{"formula": "B at an W site in a-W₃₆Si₁₄N₅₀", "case": "mean over sites", "xc": "r²SCAN", "remark": "not checked against measurements; a learned potential made the glass", "substitution energy (against bulk B and bulk W) [eV]": -0.20}
{"formula": "bare TiN(100)", "case": "reaction CoCp(CO)2 → Co(C5H5)(CO)* + CO* (dissociative adsorption), 1.16 nm² cell", "xc": "r2SCAN+rVV10", "remark": "not checked against measurements; its electronic state is in doubt", "adsorption energy before reaction (negative if bound) [eV]": -1.37}
{"formula": "reaction AlH2(dmap)* → AlH(dmap)* + H* on Al/Cu-terminated θ-CuAl2(101)", "case": "dmap: 1-dimethylamino-2-propoxide", "xc": "RPBE//rev-vdW-DF2", "remark": "a bond is so stretched that an adsorbate may be little more than its pieces; the path may not begin at the reactant's pose", "activation barrier from the adsorbed reactant [eV]": 0.33}
{"formula": "hydroxylated bixbyite In2O3(111), with 3.4 bridging OH per nm²", "case": "reaction O-H* + InMe2(OiPr) → O-InMe(OiPr)* + CH4 (first ligand exchange), 1.78 nm² cell", "xc": "ωB97M-V//r2SCAN+rVV10", "remark": "r2SCAN+rVV10 missed its lab check on barriers", "activation barrier (from the adsorbed state) [eV]": 1.80, "transition-state energy (relative to the separated reactants) [eV]": -1.03, "reverse barrier (from the adsorbed products) [eV]": 1.54}